Computed values

- TiNi2Cu (P63/mmc): r2SCAN bulk modulus 159 GPa
- Li3Mn2N2 (No. 51): r2SCAN bulk modulus 69 GPa
- cubic SrSnO3 (Pm-3m): r2SCAN bulk modulus 167 GPa
- Ca2BeZn3P4 (No. 164): r2SCAN bulk modulus 77 GPa
- ZrTe3 (P21/m): r²SCAN+D4 bulk modulus 29 GPa
- RbLa2Te3 (P63/mmc): r²SCAN+rVV10 bulk modulus 35 GPa
- BaSrCaH4Cl2 (P4/nmm): r2SCAN bulk modulus 40 GPa
- OsAs2Se (No. 1): r2SCAN bulk modulus 130 GPa
- ZnPtTe4 (P2/m): r²SCAN+D4 bulk modulus 64 GPa
- CaYFeNbO6 (No. 4): r2SCAN bulk modulus 164 GPa
- Tm8Te (No. 189): r2SCAN bulk modulus 50 GPa
- Zr16Ge16Sb5As2Te9 (No. 3): r2SCAN bulk modulus 97 GPa
- Ca8Gd15AuO32 (C2/m): r2SCAN bulk modulus 110 GPa
- CuSi2P3 (No. 44): r2SCAN bulk modulus 106 GPa
- Lu2HfO5 (No. 62): r2SCAN bulk modulus 161 GPa
- Fe4Ga2B (No. 140): r2SCAN bulk modulus 113 GPa
- Zr14N15 (No. 164): r2SCAN bulk modulus 244 GPa
- Au4Ge5P3 (No. 1): r2SCAN bulk modulus 84 GPa
- Cd30SnSe21S11 (No. 8): r²SCAN+rVV10 bulk modulus 50 GPa
- Lu2Y2ScGe3 (R-3m): r2SCAN bulk modulus 80 GPa
- UAl2Si (No. 123): r2SCAN bulk modulus 101 GPa
- LiCd2InS4 (No. 10): r2SCAN bulk modulus 33 GPa
- SiB39P40 (P-4): r²SCAN+rVV10 bulk modulus 170 GPa
- Hf5Ge2B8 (P-6m2): PBEsol bulk modulus 207 GPa